Computed values

Within PBEsol, orthorhombic V3C2 (Cmcm) is found to have a density of states within about 0.2 eV of the Fermi level of 0.482 states/eV per atom, a shear modulus (Hill average) of 179.4 GPa, a Young's modulus (Hill average) of 447.5 GPa, a Poisson's ratio (Hill average) of 0.247, a longitudinal speed of sound in a polycrystal of 9.305 km/s and a transverse speed of sound in a polycrystal of 5.390 km/s.

orthorhombic MnFe14Al (Cmmm) was studied in MACE-MPA-0 (machine-learned potential) (remark: without LO-TO splitting), where its highest zone-center phonon frequency equals 355 cm-1.

Within SevenNet-0 (machine-learned potential), TaNb5Mo6 (Immm) (-1.5% biaxial strain in the (100) plane) is found to have an energy relative to the unstrained cell of 4.389 meV/atom and a mean in-plane stress, positive in tension of -2.766 GPa.

cubic Mg2Sc6N (Fm-3m) was studied in PBEsol, where its Poisson's ratio (Hill average) equals 0.236, its longitudinal speed of sound in a polycrystal equals 6.368 km/s, its transverse speed of sound in a polycrystal equals 3.743 km/s and its elastic Debye temperature equals 450.7 K.